Calculations on MoCl5 adsorbed on a full inhibitor layer of (dimethylamino)dimethyl(octyl)silane (bound by SiMe2(nOct)(NMe2) + H* → SiC10H23* + C2H7N; 2.8 per nm²), less one molecule per cell, on amorphous SiO2 with 4.1 OH per nm² (1.45 nm² cell) with transition-state theory on HSE06-D3(BJ)//r2SCAN+rVV10 (remark: not checked against measurements; a better pose may have been missed; one patch of a glass that a learned potential made; the reference layer relaxed to a lower form; the slab has a lower form; with estimated vibrations) yield a Arrhenius activation energy of molecular desorption (400 °C) of 0.61 eV, a log10 of the rate constant of molecular desorption in s⁻¹ (250 °C) of 10.6, a log10 of the rate constant of molecular desorption in s⁻¹ (400 °C) of 12.0 and a log10 of the rate constant of molecular desorption in s⁻¹ (550 °C) of 12.8.
With r2SCAN+rVV10, we obtain for bis(ethylcyclopentadienyl)ruthenium adsorbed on a full inhibitor layer of imidazole (bound by imidazole → C3H3N2* + ½ H2; 3.9 per nm²), less one molecule per cell, on clean TiN(100) surface (surface cell area 1.78 nm²) (remark: not checked against measurements; the inhibitors move aside, over an unknown barrier) a molecular adsorption energy (negative if bound) of -1.40 eV.
With transition-state theory on rev-vdW-DF2//r2SCAN+rVV10, we obtain for the reaction Hf(NMe2)4 → C8H23HfN4* + H* (by C-H scission; Hf(NMe2)4 = tetrakis(dimethylamido)hafnium) at a full inhibitor layer of phenylphosphonic acid (bound by PhPO3H2 → PC6H6O3* + ½ H2; 2.0 per nm²) on bare W(110) (1.48 nm² cell, gas at 10 Pa) (remark: not checked against measurements; an unconfirmed saddle; other bonds change too; the true top may be higher; with estimated vibrations) a log10 of the rate constant of the reaction from the adsorbed state in s⁻¹ (250 °C) of 9.5.
Calculations on bis(cyclopentadienyl)dihydridomolybdenum adsorbed on a-HfO₂ with a surface OH coverage of 6.7 per nm² (A = 1.19 nm², P = 10 Pa) with transition-state theory on r2SCAN+rVV10 (remark: not checked against measurements; one patch of a glass that a learned potential made) yield a log10 of the equilibrium fractional coverage by the intact molecule, ignoring reactions (250 °C) of -1.3.